Simulation summary

Crystal & System & Functional & Partial charge of the reacting Mo atom at the transition state from Bader analysis [e] & Partial charge of the reacting Cl atom at the transition state from Bader analysis [e] \\
\hline
W(110) (clean surface) & reaction MoCl5 → MoCl4* + Cl* at a full inhibitor layer of N,N-dimethylaniline (bound by PhNMe2 → C8H10N* + ½ H2; 2.0 per nm²), less one molecule per cell,, slab cell with a surface area of 1.48 nm² & r2SCAN+rVV10 & 1.16 & -0.64 \\